{"compound": "L12 Ni3Fe", "space_group": "Pm-3m", "system": "(111) surface, 6.0 Å film", "method": "WC", "remark": "doubtful", "spin polarization near the Fermi level [%]": -52.53}
{"compound": "VNiSi", "space_group": "F-43m", "system": "neutral interstitial vanadium, 24-atom supercell", "method": "DFT-PBE", "spin polarization near the Fermi level [%]": 41.24, "total spin moment m_s of the cell [μ_B]": 5.792, "largest single-site spin moment (m_max) [μ_B]": 0.925}